Simulation summary

Within HISS, the (010) surface of Mg2CdO3 (Cc) (5.0 Å film) is found to have an ionization energy of 6.72 eV.
Within HSE, the (100) surface of Sr2Cu2ZnO2Se2 (I4/mmm) (8.1 Å film) is found to have an ionization energy of 4.39 eV.
A (010)-oriented surface of Rb2HOCl (No. 11) (6.6 Å film) was studied in GGA-PBEsol, where its ionization energy equals 4.23 eV.
A slab model of the (010) surface of Zn3Sr2O5 (about 8 Å thick (on the ordered crystal's own axes), with Mg for the outermost Zn) was studied in sX-LDA, where its ionization energy equals 5.51 eV.
Within GGA-PBEsol, a (110)-oriented surface of Sn2SrTe3 (No. 26) (8.0 Å film) is found to have an ionization energy of 4.41 eV.
Within GGA-PBEsol, a (11-20)-oriented surface of Cu2CaSrAs2 (No. 164) (6.3 Å film) is found to have an ionization energy of 3.92 eV.
The (100) surface of Pb3Sn2Se2Te3 (C2/m) (12.8 Å film) was studied in GGA-PBEsol, where its ionization energy equals 4.27 eV.
The (100) surface of Pb3Sn2S4Se (I4mm) (8.3 Å film) was studied in GGA-PBEsol (remark: doubtful: the cells may differ in a second way, such as a distortion that only some of them made, so their differences needn't come from the stated change), where its ionization energy equals 4.29 eV.
A slab model of the (100) surface of strontium trisulfide (about 13 Å thick, with Te for the outermost S) was studied in DFT-LDA, where its ionization energy equals 5.42 eV.
A two-dimensional (2D) nanosheet of TeSe2 (No. 12) (4 layers) was studied in r2SCAN+D3(BJ), where its ionization energy equals 4.89 eV.
A (11-20)-oriented surface of AlHgSCl (No. 156) (5.4 Å film) was studied in r2SCAN+D3(BJ)-ATM, where its ionization energy equals 6.69 eV.
A (100)-oriented surface of ordered Cd0.2Zn0.8Te (No. 82) (4.9 Å film) was studied in HISS+SOC, where its ionization energy equals 6.03 eV.
A (100)-oriented surface of Al2GaAs3 (No. 31) (6.0 Å film) was studied in r2SCAN+SOC, where its ionization energy equals 5.51 eV.
A (110)-oriented surface of lanthanum tantalate (No. 36) (7.6 Å film) was studied in GAM, where its ionization energy equals 5.61 eV.
Within HSE, a (010)-oriented surface of SrH2PbO2Br2 (No. 8) (6.0 Å film) is found to have an ionization energy of 6.07 eV.
The (010) surface of BiAs3Se6 (P21/m) (7.7 Å film) was studied in GGA-PBEsol, where its ionization energy equals 5.28 eV.
A (11-20)-oriented surface of zinc germanium nitride (No. 160) (8.0 Å film) was studied in DFT-LDA, where its ionization energy equals 5.75 eV.
Within HSEsol, a slab model of the (100) surface of NbRb2O3F (about 10 Å thick) is found to have an ionization energy of 4.72 eV.
Within HSE, a (010)-oriented surface of TiNb2HfO8 (No. 35) (10.1 Å film) (remark: doubtful) is found to have an ionization energy of 3.97 eV.
Within HSE, a (110)-oriented surface of InTlF3 (No. 12) (8.4 Å film) is found to have an ionization energy of 6.56 eV.
A (110)-oriented surface of MoScO4F (No. 12) (10.5 Å film) was studied in r²SCAN, where its ionization energy equals 8.99 eV.
Within r²SCAN, a two-dimensional (2D) nanosheet of Pd2MnO6 (No. 162) (2 layers) is found to have an ionization energy of 7.96 eV.
Within DFT-LDA, a two-dimensional (2D) nanosheet of ScSb3Se4Te2 (No. 8) (1 layer) (remark: doubtful) is found to have an ionization energy of 5.87 eV.
Within HSE, the (100) surface of SrGeV2O8 (C2/m) (8.4 Å film) is found to have an ionization energy of 7.41 eV.